When Cd1 Ga1 Pd4 (space group P1) is calculated with optPBE-vdW (remark: doubtful: it includes the strain energy of another functional's geometry), the mixing enthalpy with respect to C2/m Pd$_{2}$Cd and C2/m Pd$_{2}$Ga is 5.064 meV/atom.